Calculated properties

RbNiPuBr6 (P-31c) was studied in r2SCAN+U, where its magnetic moment equals 0.00 μB per atom.
Cd2K2PoO6 (No. 12) was studied in r2SCAN with spin–orbit coupling, where its valence spin splitting equals 0.00 meV, its valence spin splitting coefficient α equals 0.00 eV Å, its conduction spin splitting equals 0.00 meV and its conduction spin splitting coefficient α equals 0.00 eV Å.
Within r2SCAN+rVV10, rubidium promethium thulium selenide (Rb3Pm2TmSe6) (No. 12) is found to have a nearest neighbours (Tm–Se) of 2.85 Å, a nearest neighbours (Pm–Se) of 2.95 Å and a nearest neighbours (Rb–Se) of 3.39 Å.
BiAs2S4 (No. 1) was studied in r2SCAN+rVV10, where its gap slope with pressure equals -84.2 meV/GPa, its calculated gap slope with log volume equals 1.84 eV, its calculated least direct gap slope with log volume equals 1.04 eV and its hydrostatic bulk modulus equals 21.8 GPa.
scheelite-type samarium orthoarsenate was studied in r²SCAN, where its electron effective mass equals 0.53 electron masses.
Within r²SCAN, TiCoSi (Pnma) is found to have a Curie temperature of 148 K, a mean field temperature of 187 K, a Curie Weiss temperature of 187 K and a magnon bandwidth of 197 meV.
the Y-Sc-Al compound YSc2Al6 (No. 191) was studied in r²SCAN, where its mean Bader charge (Y) equals 1.33 e, its mean Bader charge (Sc) equals 1.37 e and its mean Bader charge (Al) equals -0.68 e.
Within r²SCAN, the Mn-Cu-Al compound Mn2CuAl (No. 99) is found to have a field gradient Vzz (Cu) of -1.37 ×10²¹ V/m², a field gradient's asymmetry (Cu) of 0.00, a quadrupole coupling size (Cu) of 7.30 MHz, a highest NQR line (Cu) of 3.65 MHz, a field gradient Vzz (Al) of -0.69 ×10²¹ V/m² and a field gradient's asymmetry (Al) of 0.00.
indium tin antimonide (InSnSb) (No. 156) was studied in r2SCAN+rVV10, where its reflectance (450 nm) equals 81 %, its reflectance (550 nm) equals 79 %, its reflectance (633 nm) equals 80 % and its reflectance (650 nm) equals 80 %.
Within r2SCAN+rVV10, potassium zinc arsenide (KZnAs) (No. 194) is found to have a mean Bader basin volume (K) of 21.6 Å³, a mean Bader basin volume (Zn) of 19.8 Å³ and a mean Bader basin volume (As) of 35.7 Å³.
Within r²SCAN, sodium zinc fluoride (Na2Zn3F8) (No. 12) is found to have an electron effective mass of 0.56 electron masses.
Ba2Ag3SnSb4 (P-4m2) was studied in r2SCAN+rVV10, where its wavelength (dip in reflectance) equals 690 nm and its reflectance (dip in reflectance) equals 44 %.